First-principles data

PBE predicts that a (010)-oriented surface of ordered Mg0.25Zn0.75O [Cm, no. 8] (8.2 Å thick) has a surface energy γ of 1.00 J/m^2.
PBEsol predicts that niobium at the zirconium position (Nb_Zr) in t-ZrO2 (sublattice concentration 1/8) has a lattice parameter a of 3.581 Å, a unit-cell parameter c of 5.143 Å, an average of the 4 shortest interatomic distances from the doping site of 1.999 Å and a relative variation of the volume per atom of -0.829 %.